Simulation summary

| formula | case | functional | remark | result |
|---|---|---|---|---|
| the reaction Ir(CH2CHCH2)3* → Ir(CH2CHCH2)2(CH2CCH2)* + H* on Ir(211) precovered with 7.7 O per nm² | 1.82 nm² cell | harmonic transition-state theory on optB88-vdW//rev-vdW-DF2 | the same calculation in rev-vdW-DF2 missed its lab check on clean surfaces' barriers; may be too fast, as any rise to the separated fragments isn't counted | log10(k1/s⁻¹), forward step, T = 200 °C -3.9; log10(k1/s⁻¹), forward step, T = 300 °C -1.2; log10(k1/s⁻¹), forward step, T = 400 °C 0.7; common logarithm of the reaction probability per surface collision from the gas phase at 300 °C, layer blocking not included -0.6 |
| (101)-oriented alpha-cristobalite SiO2 with 4.9 Q3 Si-OH surface sites per nm² | band of the C-O stretch of CO bonded to Ru (the higher in wavenumber of 2 such; one mode per cell) at the reacting site after the step Ru(chd)(CO)3 → Ru(chd)(CO)2* + CO (chd = 1,3-cyclohexadiene), cell area 1.6 nm² | DFT (PBEsol) | not checked against measurements; the product may have lower forms | integrated IR absorption intensity per cell, polarised along the surface normal 89 km/mol |
| the reaction Ru(tmm)(CO)3* → Ru(CH2C(CH)CH2)(CO)3* + H* on Ru(10-15) precovered with 8.9 CO per nm² | 1.69 nm² cell, tmm: trimethylenemethane | optB88-vdW//rev-vdW-DF2 | the same calculation in rev-vdW-DF2 missed its lab check on clean surfaces' barriers; an adsorbed state may be short-lived | forward barrier Ea,fwd, referenced to the adsorbed reactant 1.16 eV |
| non-crystalline In2O3 | In atom (bonded to 5 O; 3.16 Å from the defect) at an O vacancy holding two H (charge +2; as one H on metal and a hydroxyl; the missing O was bonded to 4 In; nearest metals In at 2.1 Å, In at 2.1 Å, In at 2.4 Å, In at 2.6 Å and In at 3.5 Å) | LAK on r²SCAN geometries | such values missed their lab check, which had only other elements; a learned potential made the glass; the sign means little, as η is near 1 | ¹¹⁵In nuclear quadrupole coupling constant (C_Q) -186 MHz |
| Pbca-Hf0.5Zr0.5O2 (antipolar orthorhombic polymorph) | epitaxially strained to the (011) plane of the polar phase at +3% biaxial strain, in its own lowest-energy orientation, single Hf16Zr16O64 SQS | DFT (LDA) | not checked against measurements | shortest pseudocubic lattice parameter 4.976 Å; median of the three pseudocubic lattice parameters 5.044 Å; largest pseudocubic lattice parameter 5.354 Å |
| loss of one H atom from adsorbed BH3 to the Pt(111) surface, leaving BH2* and H* | - | harmonic transition-state theory on rev-vdW-DF2 | this method missed its lab check on barriers; the saddle is mainly another motion than the bond's breaking; further bonds break past the saddle | log10(k1/s⁻¹), forward step, T = 200 °C 12.9; log10(k1/s⁻¹), forward step, T = 300 °C 13.0; log10(k1/s⁻¹), forward step, T = 400 °C 13.0; base-10 logarithm of the per-site reverse rate constant in s⁻¹ at 300 °C and unit coverages 10.8; log10 of the reactive sticking probability at 300 °C 0.0 |
| gallium zinc oxide (amorphous, 1 Ga per 2 Zn) | O atom (bonded to 3 Zn; 3.43 Å from the defect) at interstitial H (charge -1; as a hydroxyl; nearest metals Zn at 2.3 Å, Zn at 2.4 Å, Zn at 2.4 Å, Zn at 2.7 Å and Ga at 2.9 Å) | HSE06 on r²SCAN geometries | such values missed their lab check; a learned potential made the glass; it may ionize in a larger cell; metals trap two of the electrons, and in HSE06 such forms are almost never as stable as charge +1; includes a lasting rearrangement of the glass | ¹⁷O quadrupolar coupling constant C_Q 5.36 MHz |
| Ge(111), with one H on each top Ge atom | etch step (*Ge)SiI3 + H(g) → *Ge• + SiHI3(g) (H• breaking the last Si-Ge back bond, from the Si side), 1.25 nm² cell | HSE06-D3(BJ)//r²SCAN+rVV10 | not checked against measurements | energy change on adsorption of the intact reactant (negative if bound) -0.02 eV; ΣE(isolated products) − ΣE(isolated reactants) -0.41 eV; reaction energy ΔEr (free reactants to adsorbed products, desorption excluded) -1.13 eV; energy required to desorb the volatile reaction product 0.71 eV |
| SiO2/4H-SiC (polar faces, model 4) | C atom (bonded to 1 F at 1.39 Å and 3 C at 1.55 to 1.64 Å; bonded to the added F; 1.0 Å into the 4H-SiC from the interface at the Si face (0001) of 4H-SiC) at a regular C-C bond with added 2 F (charge 0; 0.4 Å into the 4H-SiC from the interface at the Si face (0001) of 4H-SiC) in a stack | r²SCAN ΔSCF on HSE06 geometries | atoms' shifts narrowly missed their lab check; one small model of the interface; a bond of the stack has broken; the named bond stays whole, and another breaks | C 1s binding energy shift with respect to the same atom without the defect 1.84 eV |
| ZB gallium monoarsenide | Ir_i defect, charge +2, spin 1/2, about Cs symmetry, nucleus: Ir with 4 As at 2.42 to 2.46 Å and 1 Ga at 2.43 Å, part of the defect and with the most spin | PBEsol on HSE06 geometries | transition-metal guests' couplings missed their lab check; much of the isotropic part may be the PAW potential's error; the PAW potential made test molecules' isotropic parts too large; the orbital term is left out, and may be large; the isotropic part lacks core polarization | ¹⁹³Ir isotropic hyperfine parameter a -9.98 MHz |
| rutile TiO2 with 4 interstitial H and 1 Ti vacancy in 16 formula units | lowest arrangement found, stress-free, space group P1, the ideal rutile cell's axes a ≤ b | DFT (PBEsol) | not checked against measurements; the rutile cell can't hold a distortion that may lower it | lattice parameter along the a axis 4.610 Å; unit cell parameter b 4.620 Å; c-axis lattice constant 2.940 Å; formula unit volume Vfu 31.31 Å3; largest cell-angle deviation Δθ_max from 90° 0.5 degrees |
| cleavage of CH3CH2OH* into CH3CH2O* and H* on the (111) face of rhodium predosed with 2.5 Me-amd per square nanometre | 1.57 nm² cell, Me-amd: N,N'-dimethylacetamidinate | harmonic transition-state theory on RPBE//rev-vdW-DF2 | the reactant is unbound in this method, so this means little | log10(k1/s⁻¹), forward step, T = 200 °C 3.0; log10(k1/s⁻¹), forward step, T = 300 °C 4.6; log10(k1/s⁻¹), forward step, T = 400 °C 5.7 |
| (0001) face of hexagonal-phase La2O3 after hydroxylation, with OH at an areal density of 10.0 nm⁻² | Cl atom (bonded to 3 La of the surface) of reacted Cl2 (split into 2 × Cl (on La)), 0.83 nm⁻² coverage | HSE06 ΔSCF on r²SCAN+rVV10 geometries | its lab check passed, but had no case like this; one of several forms of this termination; the surface is metastable, as it has a lower form; other products may be lower; a little less sure, as it converged slowly | Cl 2p3/2 binding energy (referenced to the vacuum level of the adsorbate-free surface, calibrated to one measured line) 202.08 eV |
| Ca-Ge codoped zincblende GaN with 25% and 25% of the cations replaced, respectively | fully relaxed Ga24Ca12Ge12N48 supercell, one special quasi-random structure | DFT (r2SCAN) | not checked against measurements | cell parameter a 4.670 Å |
| the gas-phase ligand exchange ScBr3 + GeH4 → ScHBr2 + GeH3Br | - | PBE0-D3(BJ)//ωB97X-D3(BJ) | not checked against measurements | enthalpy change of the reaction at 298 K 149.0 kJ/mol |
| elementary step Al(C2H5)2(Cp)* -> Al(C2H5)(Cp)* + C2H5* on the Al/Rh-terminated RhAl(110) slab | - | harmonic transition-state theory on rev-vdW-DF2 | this method missed its lab check on barriers; an adsorbate's ring lies on the surface, and has nearly left its metal | log10(k1/s⁻¹), forward step, T = 200 °C 10.8; log10(k1/s⁻¹), forward step, T = 300 °C 11.2; log10(k1/s⁻¹), forward step, T = 400 °C 11.4; base-10 logarithm of the per-site reverse rate constant in s⁻¹ at 300 °C and unit coverages 8.4 |